Simulation summary

We ran r²SCAN+rVV10//rev-vdW-DF2 on the reaction Ru(dmbd)(CO)3* + O* → Ru(CH3C(CH)C(CH2)CH3)(CO)3* + OH* on Ru(0001) precovered with 7.5 O per nm² (1.59 nm² cell, dmbd: 2,3-dimethylbutadiene) (remark: the same calculation in rev-vdW-DF2 missed its lab check on clean surfaces' barriers; an adsorbed state may be short-lived) and found that its energy barrier measured from the isolated adsorbed reactants is 1.41 eV. When H2O(ad) + O(ad) → 2 OH(ad) on (111)-oriented Mo is calculated with RPBE//rev-vdW-DF2 (remark: a lower minimum lies just before the saddle; the top lies below the separated reactants or products), the energy barrier measured from the isolated adsorbed reactants is -0.35 eV.